Simulation summary

diffusion of H along the Ir(111)–β-Si3N4(0001) coincidence boundary, 25:3 supercell match, relative rotation 30°, with the strain (3.2% and 3.2%) applied to Si3N4; RPBE (remark: the same calculation in r2SCAN missed its lab check; an idealized interface; some host atoms leave their sites in the lowest form); excess energy of H on an interstitial site over the most favorable H configuration there: 0.00 eV